Computed values

Q: What does r2SCAN molecular dynamics give for one impact of a neutral 25 eV Ar atom on a-SiO2 with an areal Si-CH3 density of 4.1 per nm² (incident along the normal, on a line that passes 1.54 Å from O 3.2 Å below the top and 1.40 Å from O 5.8 Å below the top, slab at 0 K, depths below the host's highest atom, negative above it) (remark: the total energy wasn't well conserved; one trajectory, not a mean; a learned potential made the glass)?
A: The PE gain (t = 465.2 fs) is 3.99 eV and the PE gain (t = 505.7 fs) is 3.29 eV.

Q: What does r2SCAN molecular dynamics give for one impact of a neutral 25 eV Ar atom on initially bare TiN(100), after 5.6 exchanges per nm² of N for O (incident along the normal, aimed at a point 0.1 Å from the highest Ti atom, on a line that passes 0.10 Å from Ti 0.2 Å below the top and 1.94 Å from N at the top, slab at 0 K, depths below the host's highest atom, negative above it) (remark: one trajectory, not a mean)?
A: The PE gain (t = 171 fs) is 8.61 eV and the PE gain (t = 334.9 fs) is 6.22 eV.

Task: estimate the r2SCAN molecular dynamics result for one impact of a neutral 75 eV Ar atom on bare Si(100), with buckled dimers (p(2×2)) (incident along the normal, on a line that passes 1.79 Å from Si at the top and 0.84 Å from Si 1.4 Å below the top, slab at 0 K, depths below the host's highest atom, negative above it) (remark: one trajectory, not a mean).
Answer: PE gain (t = 545.9 fs) 27.39 eV

Task: estimate the r2SCAN molecular dynamics result for one impact of a neutral 25 eV Ar atom on (0001) surface of β-Si3N4 bearing 6.0 NH2 and 6.0 NH per nm², with 4.0 NH2 per nm² replaced by F (incident along the normal, aimed at a point 0.1 Å from the highest Si atom, on a line that passes 0.54 Å from H 0.8 Å above the top and 0.95 Å from N at the top, slab at 0 K, depths below the host's highest atom, negative above it) (remark: the total energy wasn't well conserved; one trajectory, not a mean).
Answer: PE gain (t = 184.4 fs) 8.01 eV and PE gain (t = 265.3 fs) 5.77 eV